Calculated properties

## K₂ZnSnSe₄ (I-42m), window: 150 450
DFT-HSE06 results
strongest Raman line between 150 and 450 cm⁻¹ in HSE06: 199 cm⁻¹
scattering efficiency of the strongest Raman line between 150 and 450 cm⁻¹ in HSE06: 2298.6 10⁻⁹ per cm and steradian
scattering efficiency of all the Raman lines between 150 and 450 cm⁻¹, longitudinal ones aside, in HSE06: 3449.0 10⁻⁹ per cm and steradian
share of the strongest Raman line between 150 and 450 cm⁻¹ in the spectrum's area, in HSE06: 51 %
highest vibration at Γ, without the longitudinal shift, in HSE06: 256 cm⁻¹